Calculations on a free-standing 0.49 nm thick (11-20) film of Co [P63/mmc] (4 atomic layers, 300 K, current along [0001]) with RPBE on rescaled PBEsol geometries (remark: not checked against measurements) yield a ballistic conductance per unit width of 6.34 G₀/nm, a G_ballistic/A of 0.976 ×10¹⁵ S/m², a conductance per unit cross section relative to bulk in the ballistic limit of 0.731, a conductivity relative to bulk at the same constant relaxation time of 0.812 and a relative contribution of the majority spin channel to the total ballistic conductance of 51 %.
With r2SCAN, we obtain for a free-standing 0.21 nm thick (0001) film of Ru [P63/mmc] (1 atomic layer, 300 K, current along [1-100]) (remark: not checked against measurements; magnetic here, unlike the bulk, perhaps spuriously) a ballistic conductance per unit width at E − EF = -0.2 eV of 7.91 G₀/nm, a ballistic conductance per unit width at E − EF = -0.1 eV of 8.00 G₀/nm, a ballistic conductance per unit width at E − EF = +0.1 eV of 8.13 G₀/nm and a ballistic conductance per unit width at E − EF = +0.2 eV of 8.16 G₀/nm.
Calculations on a free-standing 2.36 nm thick (001) film of NbAs [I41md] (16 atomic layers, unlike faces with the top one Nb-terminated, 300 K, current along the more conductive in-plane <100> axis) with PBEsol on rescaled r2SCAN geometries (remark: not checked against measurements) yield a ballistic conductance per unit width at E − EF = -0.2 eV of 11.5 G₀/nm, a ballistic conductance per unit width at E − EF = -0.1 eV of 10.0 G₀/nm, a ballistic conductance per unit width at E − EF = +0.1 eV of 6.47 G₀/nm and a ballistic conductance per unit width at E − EF = +0.2 eV of 6.05 G₀/nm.
Calculations on a free-standing 1.2 nm thick (100) film of Al [Fm-3m] (6 atomic layers, 300 K, current along [001]) with RPBE on rescaled r2SCAN geometries (remark: not checked against measurements) yield a ballistic conductance per unit width of 23.0 G₀/nm, a G_ballistic/A of 1.46 ×10¹⁵ S/m², a conductance per unit cross section relative to bulk in the ballistic limit of 0.957 and a conductivity relative to bulk at the same constant relaxation time of 0.894.
With r2SCAN, we obtain for a free-standing 0.67 nm thick (110) film of W [Im-3m] (3 atomic layers, with 7 N atoms/nm² adsorbed in an ordered layer on the top face, 300 K, current along [1-1-1]) (remark: not checked against measurements) a ballistic conductance per unit width at E − EF = -0.2 eV of 7.85 G₀/nm, a ballistic conductance per unit width at E − EF = -0.1 eV of 8.19 G₀/nm, a ballistic conductance per unit width at E − EF = +0.1 eV of 7.02 G₀/nm and a ballistic conductance per unit width at E − EF = +0.2 eV of 6.10 G₀/nm.
With r2SCAN, we obtain for a free-standing 1.3 nm thick (0001) film of TaN [P-6m2] (9 atomic layers, both faces Ta-terminated, 300 K, current along [1-100]) (remark: not checked against measurements; magnetic here, unlike the bulk, perhaps spuriously; functionals differ widely on its moments; another spin state competes) a ballistic conductance per unit width at E − EF = -0.2 eV of 9.23 G₀/nm, a ballistic conductance per unit width at E − EF = -0.1 eV of 7.54 G₀/nm, a ballistic conductance per unit width at E − EF = +0.1 eV of 5.55 G₀/nm and a ballistic conductance per unit width at E − EF = +0.2 eV of 4.96 G₀/nm.
Calculations on a free-standing 1.74 nm thick (111) film of CoSi2 [Fm-3m] (17 atomic layers, both faces Si-terminated and cut 1.53 Å above the next Si layer, 300 K, current along [1-21]) with r2SCAN (remark: not checked against measurements) yield a ballistic conductance per unit width at E − EF = -0.2 eV of 17.9 G₀/nm, a ballistic conductance per unit width at E − EF = -0.1 eV of 16.3 G₀/nm, a ballistic conductance per unit width at E − EF = +0.1 eV of 15.9 G₀/nm and a ballistic conductance per unit width at E − EF = +0.2 eV of 15.1 G₀/nm.
With r2SCAN, we obtain for a free-standing 0.18 nm thick (010) film of Ni2Si [Pnma] (1 atomic layer, 300 K, current along [001]) (remark: not checked against measurements; magnetic here, unlike the bulk, perhaps spuriously) a ballistic conductance per unit width of 2.03 G₀/nm, a G_ballistic/A of 0.852 ×10¹⁵ S/m², a conductance per unit cross section relative to bulk in the ballistic limit of 1.41, a conductivity relative to bulk at the same constant relaxation time of 1.70 and a relative contribution of the majority spin channel to the total ballistic conductance of 68 %.
With RPBE on rescaled r2SCAN geometries, we obtain for a free-standing 0.61 nm thick (100) film of Al3Sc [Pm-3m] (3 atomic layers, both faces Al-terminated, with 6 F atoms/nm² adsorbed in an ordered layer on the top face, 300 K, current along [010]) (remark: not checked against measurements) a ballistic conductance per unit width at E − EF = -0.2 eV of 5.05 G₀/nm, a ballistic conductance per unit width at E − EF = -0.1 eV of 5.06 G₀/nm, a ballistic conductance per unit width at E − EF = +0.1 eV of 5.54 G₀/nm and a ballistic conductance per unit width at E − EF = +0.2 eV of 5.24 G₀/nm.
Calculations on a free-standing 1.35 nm thick (100) film of Ir [Fm-3m] (7 atomic layers, 300 K, current along [011]) with RPBE on rescaled r2SCAN geometries (remark: not checked against measurements) yield a ballistic conductance per unit width at E − EF = -0.2 eV of 30.7 G₀/nm, a ballistic conductance per unit width at E − EF = -0.1 eV of 30.1 G₀/nm, a ballistic conductance per unit width at E − EF = +0.1 eV of 29.8 G₀/nm and a ballistic conductance per unit width at E − EF = +0.2 eV of 30.4 G₀/nm.
Calculations on a free-standing 1.78 nm thick (101) film of WSi2 [I4/mmm] (18 atomic layers, both faces Si-terminated and cut 0.99 Å above the next W layer, 300 K, current along [1-1-1]) with r2SCAN (remark: not checked against measurements) yield a ballistic conductance per unit width at E − EF = -0.2 eV of 8.60 G₀/nm, a ballistic conductance per unit width at E − EF = -0.1 eV of 8.19 G₀/nm, a ballistic conductance per unit width at E − EF = +0.1 eV of 6.65 G₀/nm and a ballistic conductance per unit width at E − EF = +0.2 eV of 5.40 G₀/nm.
With r2SCAN, we obtain for a free-standing 0.64 nm thick (110) film of IrAl [Pm-3m] (3 atomic layers, with 7.9 N atoms/nm² adsorbed in an ordered layer on the top face, 300 K, current along [001]) (remark: not checked against measurements; the adsorbed layer is unstable against desorbing as molecules) a ballistic conductance per unit width of 7.76 G₀/nm, a G_ballistic/A of 0.946 ×10¹⁵ S/m², a conductance per unit cross section relative to bulk in the ballistic limit of 2.93, a conductivity relative to bulk at the same constant relaxation time of 2.11 and a ballistic conductance relative to the clean film along the same crystal direction of 0.885.
Calculations on a free-standing 1.17 nm thick (110) film of Nb [Im-3m] (5 atomic layers, 300 K, current along [1-1-1]) with RPBE on rescaled r2SCAN geometries (remark: not checked against measurements) yield a ballistic conductance per unit width of 20.5 G₀/nm, a G_ballistic/A of 1.34 ×10¹⁵ S/m², a conductance per unit cross section relative to bulk in the ballistic limit of 0.732 and a conductivity relative to bulk at the same constant relaxation time of 0.605.
With PBEsol + non-self-consistent spin-orbit coupling on rescaled r2SCAN geometries, we obtain for a free-standing 1.12 nm thick (111) film of RhAl [Pm-3m] (13 atomic layers, both faces Al-terminated, 300 K, current along [1-21]) (remark: not checked against measurements) a ballistic conductance per unit width of 8.32 G₀/nm, a G_ballistic/A of 0.578 ×10¹⁵ S/m², a conductance per unit cross section relative to bulk in the ballistic limit of 1.32 and a conductivity relative to bulk at the same constant relaxation time of 0.923.
Calculations on a free-standing 0.21 nm thick (001) film of TiSi2 [Fddd] (with a the shortest axis and c the longest, 1 atomic layer, 300 K, current along [1-10]) with RPBE on rescaled r2SCAN geometries (remark: not checked against measurements) yield a ballistic conductance per unit width at E − EF = -0.2 eV of 3.90 G₀/nm, a ballistic conductance per unit width at E − EF = -0.1 eV of 3.18 G₀/nm, a ballistic conductance per unit width at E − EF = +0.1 eV of 2.90 G₀/nm and a ballistic conductance per unit width at E − EF = +0.2 eV of 2.98 G₀/nm.
With RPBE on rescaled r2SCAN geometries, we obtain for a free-standing 1.05 nm thick (110) film of RuAl [Pm-3m] (5 atomic layers, with 7.9 Cl atoms/nm² adsorbed in an ordered layer on the top face, 300 K, current along [001]) (remark: not checked against measurements; functionals differ widely on its moments; the adsorbed atoms are so close that they probably repel and overlap) a ballistic conductance per unit width at E − EF = -0.2 eV of 17.9 G₀/nm, a ballistic conductance per unit width at E − EF = -0.1 eV of 17.1 G₀/nm, a ballistic conductance per unit width at E − EF = +0.1 eV of 13.3 G₀/nm and a ballistic conductance per unit width at E − EF = +0.2 eV of 10.6 G₀/nm.
With PBEsol + non-self-consistent spin-orbit coupling on rescaled r2SCAN geometries, we obtain for a free-standing 4.97 nm thick (0001) film of Os [P63/mmc] (23 atomic layers, 300 K, current along [11-20]) (remark: not checked against measurements) a ballistic conductance per unit width at E − EF = -0.2 eV of 72.8 G₀/nm, a ballistic conductance per unit width at E − EF = -0.1 eV of 73.6 G₀/nm, a ballistic conductance per unit width at E − EF = +0.1 eV of 76.1 G₀/nm and a ballistic conductance per unit width at E − EF = +0.2 eV of 77.3 G₀/nm.
With r2SCAN, we obtain for a free-standing 0.79 nm thick (001) film of Mo2N [I41/amd] (12 atomic layers, 300 K, current along the more conductive in-plane <100> axis) (remark: not checked against measurements) a ballistic conductance per unit width of 6.97 G₀/nm, a G_ballistic/A of 0.682 ×10¹⁵ S/m², a conductance per unit cross section relative to bulk in the ballistic limit of 0.739 and a conductivity relative to bulk at the same constant relaxation time of 0.945.
With PBEsol on rescaled r2SCAN geometries, we obtain for a free-standing 0.95 nm thick (111) film of Ag [Fm-3m] (4 atomic layers, 300 K, current along [1-21]) (remark: not checked against measurements) a ballistic conductance per unit width of 10.8 G₀/nm, a G_ballistic/A of 0.895 ×10¹⁵ S/m², a conductance per unit cross section relative to bulk in the ballistic limit of 1.01 and a conductivity relative to bulk at the same constant relaxation time of 0.984.
With RPBE on rescaled r2SCAN geometries, we obtain for a free-standing 0.67 nm thick (110) film of Mo [Im-3m] (3 atomic layers, with 7.1 F atoms/nm² adsorbed in an ordered layer on the top face, 300 K, current along [001]) (remark: not checked against measurements) a ballistic conductance per unit width at E − EF = -0.2 eV of 10.7 G₀/nm, a ballistic conductance per unit width at E − EF = -0.1 eV of 9.44 G₀/nm, a ballistic conductance per unit width at E − EF = +0.1 eV of 9.41 G₀/nm and a ballistic conductance per unit width at E − EF = +0.2 eV of 10.5 G₀/nm.
Calculations on a free-standing 0.69 nm thick (100) film of ZrN [Fm-3m] (3 atomic layers, 300 K, current along [011]) with PBEsol + non-self-consistent spin-orbit coupling on rescaled r2SCAN geometries (remark: not checked against measurements) yield a ballistic conductance per unit width of 8.77 G₀/nm, a G_ballistic/A of 0.995 ×10¹⁵ S/m², a conductance per unit cross section relative to bulk in the ballistic limit of 0.873 and a conductivity relative to bulk at the same constant relaxation time of 0.772.
With PBEsol + non-self-consistent spin-orbit coupling on rescaled r2SCAN geometries, we obtain for a free-standing 1.11 nm thick (0001) film of MoP [P-6m2] (7 atomic layers, both faces Mo-terminated, 300 K, current along [11-20]) (remark: not checked against measurements) a ballistic conductance per unit width of 9.61 G₀/nm, a G_ballistic/A of 0.674 ×10¹⁵ S/m², a conductance per unit cross section relative to bulk in the ballistic limit of 1.07 and a conductivity relative to bulk at the same constant relaxation time of 0.536.
Calculations on a free-standing 0.72 nm thick (100) film of Cu [Fm-3m] (4 atomic layers, with 7.8 F atoms/nm² adsorbed in an ordered layer on the top face, 300 K, current along [001]) with RPBE on rescaled r2SCAN geometries (remark: not checked against measurements) yield a ballistic conductance per unit width at E − EF = -0.2 eV of 6.93 G₀/nm, a ballistic conductance per unit width at E − EF = -0.1 eV of 6.47 G₀/nm, a ballistic conductance per unit width at E − EF = +0.1 eV of 5.02 G₀/nm and a ballistic conductance per unit width at E − EF = +0.2 eV of 4.68 G₀/nm.
With PBEsol on rescaled r2SCAN geometries, we obtain for a free-standing 0.99 nm thick (110) film of CuAl2 [I4/mcm] (9 atomic layers, both faces Al-terminated and cut 1.35 Å above the next Al layer, with 4.9 N atoms/nm² adsorbed in an ordered layer on the top face, 300 K, current along [1-1-1]) (remark: not checked against measurements) a ballistic conductance per unit width of 6.99 G₀/nm, a G_ballistic/A of 0.546 ×10¹⁵ S/m², a conductance per unit cross section relative to bulk in the ballistic limit of 0.556, a conductivity relative to bulk at the same constant relaxation time of 0.336 and a ballistic conductance relative to the clean film along the same crystal direction of 0.564.